First-principles data

HfZrTi2As2 (I4mm) (pair: Hf Zr) was studied in a learned potential, in random cells that it relaxed and DFT didn't, where its MLIP ordering energy (MLIP-relaxed cells, no DFT relaxation) equals 0.0 meV per atom.

Ti3Zn2Ga (Cmmm) (pair: Ga Zn) was studied in a learned potential, in random cells that it relaxed and DFT didn't, where its MLIP ordering energy (MLIP-relaxed cells, no DFT relaxation) equals 4 meV per atom.

Within a learned potential, in random cells that it relaxed and DFT didn't, L12 FeNi3 (Pm-3m) (pair: Fe Ni) is found to have a MLIP ordering energy (MLIP-relaxed cells, no DFT relaxation) of 46 meV per atom.